Task: estimate the r2SCAN+rVV10 result for P21/c Ba2TiO4(001) covered by P63/mmc Sr(0001) (remark: this method failed a lab check: work of separation).
Answer: ideal work of separation 0.706 J m⁻²